First-principles data

amorphous form of InGaZnO4, O atom (neighbours Ga at 1.80 Å (which has 4 O), Zn at 1.93 Å (4 O), In at 2.09 Å (5 O)), defect-free, quenched sample 1, rearranged to a lower form, 1 eV broadening, energy scale calibrated to ZnO's measured peak; r2SCAN with half a core hole (remark: not checked against measurements; a learned potential made the glass); peak cross-section of the O K-edge absorption (1st of 3 peaks): 0.81 Mb; peak cross-section of the O K-edge absorption (2nd of 3 peaks): 1.15 Mb; peak cross-section of the O K-edge absorption (3rd of 3 peaks): 0.45 Mb